- hexagonal CsTcH$_8$ (P$\bar{6}$2m, #189): DFT-r2SCAN density 3.25 g/cm³, cohesive energy 2.69 eV/atom
- tetragonal BaRhAsH (P4/nmm, #129): DFT-r2SCAN density 6.39 g/cm³, energy above competing phases 33 meV/atom, states at Fermi level 0.36 per eV per atom
- rhombohedral LiMnF$_3$ (R3, #146): DFT-r2SCAN density 3.57 g/cm³, energy above competing phases 45 meV/atom, cohesive energy 4.45 eV/atom
- orthorhombic MgPdAl$_2$ (Cmcm, #63): DFT-r2SCAN density 4.48 g/cm³, cohesive energy 3.79 eV/atom, states at Fermi level 0.28 per eV per atom